amorphous-phase InGaZnO₄, O atom (bonded to 2 In and 2 Zn; 2.82 Å from the defect) at an O vacancy (charge 0; the missing O was bonded to 3 In and 1 Ga; nearest metals Ga at 1.4 Å, In at 1.9 Å, In at 2.2 Å, In at 2.6 Å and Ga at 3.4 Å) / HSE06 on r2SCAN geometries (remark: such values missed their lab check; a learned potential made the glass) / oxygen-17 quadrupolar coupling C_Q: 3.44 MHz